DFT results

Formula & Space group & Theory & Near-Fermi-level density of states (DOS, window half-width ≈ 0.4 eV) [states/eV per atom] \\
\hline
La3Ti3Al2C2 & Fmmm & SCAN & 0.831 \\
Mg2CoCu3 & R-3m & optB86b-vdW & 0.866 \\